1. hexagonal GeO2, vacant germanium site next to hafnium incorporated on the germanium sublattice, q = -1, S = 1/2, approximately C1 symmetry: DD-PBE0 on HSE06 geometries total spin-up minus spin-down population of the Ge atoms 0.00 electrons, total spin-up minus spin-down population of the Hf atoms 0.00 electrons, total spin-up minus spin-down population of the O atoms 1.00 electrons